According to DFT-HSE06, Sr2Se3 [#2] has a calculated band gap of 1.94 eV.